Computed values

Rb2SnF4 [Pnma] by r²SCAN -> density 4.30 g/cm³, energy above competing phases -9 meV/atom, cohesive energy 3.94 eV/atom
MgSi2O5 [Cmme, orthorhombic] by r²SCAN -> density 2.27 g/cm³, energy above competing phases 45 meV/atom, cohesive energy 6.16 eV/atom
LiNbW3S8 [P63/mmc] by r²SCAN -> density 6.30 g/cm³, energy above competing phases 4 meV/atom, cohesive energy 5.36 eV/atom
Pa2RbP3 [P-3m1, trigonal] by r²SCAN -> density 6.66 g/cm³, cohesive energy 5.09 eV/atom, states at Fermi level 0.763 per eV per atom
Mn2ScN [P4/nmm, tetragonal] by r²SCAN -> density 5.41 g/cm³, energy above competing phases 75 meV/atom, cohesive energy 4.83 eV/atom, states at Fermi level 0.36 per eV per atom
ε-dititanium nitride [P42/mnm, tetragonal] by r²SCAN -> density 4.95 g/cm³, cohesive energy 6.18 eV/atom, states at Fermi level 0.454 per eV per atom; vs lab value: density 4.913 g/cm³ (X-ray density)
RuRe3O [P-3m1, trigonal] by r²SCAN -> density 16.55 g/cm³, energy above competing phases 27 meV/atom, cohesive energy 6.87 eV/atom, states at Fermi level 0.47 per eV per atom
Pt2NiS6 [P-31m, trigonal] by r2SCAN+rVV10 -> density 6.49 g/cm³, energy above competing phases 55 meV/atom, cohesive energy 4.35 eV/atom
Mg12Cd5GaSe6S12 [Cm] by HSEsol -> density 3.42 g/cm³
NiNa2TeO6 [R-3, rhombohedral] by r2SCAN+rVV10 -> density 4.74 g/cm³, cohesive energy 4.12 eV/atom
BiCu5Ca6LiP5 [P-62m, hexagonal] by r2SCANh -> density 4.36 g/cm³, energy above competing phases 61 meV/atom
Zn2Be3Co [R-3m, rhombohedral] by r²SCAN -> density 5.98 g/cm³, energy above competing phases 59 meV/atom, cohesive energy 3.27 eV/atom, states at Fermi level 0.29 per eV per atom
Al2MgTe2S2 [R-3m, rhombohedral] by r2SCAN+rVV10 -> density 3.62 g/cm³, energy above competing phases 11 meV/atom, cohesive energy 3.96 eV/atom
PbMg2O4 [Pnma] by r²SCAN -> density 6.39 g/cm³, energy above competing phases 128 meV/atom, cohesive energy 4.52 eV/atom
Zr5AsSe4 [I4/mmm] by r2SCAN+rVV10 -> density 6.82 g/cm³, energy above competing phases 227 meV/atom, cohesive energy 5.69 eV/atom, states at Fermi level 0.59 per eV per atom
CaSr2O3 [P-3m1, trigonal] by r²SCAN -> density 4.56 g/cm³, energy above competing phases 25 meV/atom, cohesive energy 5.39 eV/atom